First-principles data

ThSnF<sub>6</sub> in P2<sub>1</sub>, monoclinic by r2SCAN+rVV10 -> net moment 0.0 μB per atom
RuSi<sub>4</sub>P<sub>4</sub> in P1, triclinic by HSE06 -> calculated least direct gap 2.42 eV
Th7As4O8 in P2/m by r2SCAN -> energy of formation -3.1 eV per atom
WMo<sub>2</sub>S<sub>6</sub> in Cmcm, orthorhombic by r2SCAN+rVV10 -> energy of formation -1.0 eV per atom
ZrCoGe in Pnma, orthorhombic by r2SCAN -> largest atomic moment 1.18 μB, magnetisation 0.00 T, size of the spin polarisation at Fermi level 0.0 %, lead of parallel spins over the best other order -10 meV per magnetic atom
Li2BaO2 in I4/mcm, (001) surface by r2SCAN -> surface energy 0.6 J/m²
TiNb<sub>5</sub>B<sub>6</sub>S<sub>6</sub> in P31m, trigonal, compare: mixture by PBEsol against the same mixture -> energy in PBEsol above the mixture of its competing phases 25 meV per atom
(11-1) Ta<sub>3</sub>Ru<sub>2</sub>CuSn<sub>3</sub> surface in Cc, monoclinic by r2SCAN (remark: may be polar) -> surface energy 1.9 J/m²